[DFT (LDA)] Ga3AsSb2 [Imm2], (010) surface, 6.4 Å film (remark: doubtful: it includes the strain energy of another functional's geometry): surface energy = 0.71 J/m2
[DFT-PBE] GaAlNAs [P3m1], (11-20) facet, 7.1 Å film: surface energy = -0.05 J/m2
[rev-vdW-DF2] MoSeTe [Cm]: E_form = -0.45 eV per atom
[DFT-PBEsol] Pb₃Sn [P6₃/mmc], (0001) facet, 5.6 Å film: mean nearest-neighbour distance = 3.182 Å, slab thickness between the outermost nuclei = 2.630 Å, shortest interatomic distance = 3.182 Å
[revPBE] HfSnSi2O8 [I-4m2], neutral Sn vacancy, 48-atom cell: net magnetic moment of the simulation cell (spin only) = 4 Bohr magnetons, maximum local spin moment = 0.360 Bohr magnetons
[DFT (LDA)] Al₂In₂PAs₃ [Pmm2] (remark: doubtful: it includes the strain energy of another functional's geometry): energy of mixing ΔE_mix (reference states: In₄PAs₃ and Al₄PAs₃, both in space group Pmm2) = 8.767 meV atom⁻¹
[DFT-PBEsol] MoCrC₂ [P-3m1], neutral molybdenum antisite on the chromium site (Mo_{Cr}), 36-atom cell: mean radial shift ⟨Δr⟩ of the defect's first neighbours (negative if inward) = 0.057 Å, greatest distance moved by any host atom = 0.057 Å
[DFT-PBE] tetragonal MoO₂, (100) facet, 7.0 Å film (remark: doubtful: the run may have ended in a false, metastable or unconverged electronic or spin state): surface energy = 1.25 J/m2